With r2SCAN+rVV10, we obtain for Cu4Zn5 in P4/mmm a mean atomic volume of 12.8 Å³ per atom.
With HSE, we obtain for orthorhombic CdBe2Se3 in No. 43 a magnetic moment of 0.00 μB/atom.
Calculations on cubic DyAg4Cd in No. 216 with r²SCAN (remark: 4f levels left out) yield a computed energy gap of 0.00 eV.
With r2SCAN+rVV10, we obtain for tetragonal copper aluminum telluride in No. 122 an E_form of -0.40 eV/atom.
Calculations on orthorhombic Hf2TiN in No. 71 with r²SCAN yield a shear modulus of 90 GPa and an E of 228 GPa.
With r2SCAN+rVV10, we obtain for rhombohedral Hf4C3N(01-18) in No. 166 a specific surface energy of 2.10 J/m2.
Calculations on monoclinic titanium sesquisulfide in No. 12 with r²SCAN yield a bulk modulus K of 85 GPa.
Calculations on alpha-NaAlO2 in R-3m with HSE yield a computed minimum vertical gap between the valence and conduction bands of 6.95 eV.